NiCu5 in C2/m, (100) surface, 12.2 Å film | DFT (PBEsol) | surface formation energy 1.69 J/m²
AuMg<sub>5</sub> in R32, (10-10) surface, 4.6 Å film | DFT-LDA (remark: doubtful: it includes the strain energy of another functional's geometry) | surface formation energy 1.03 J/m²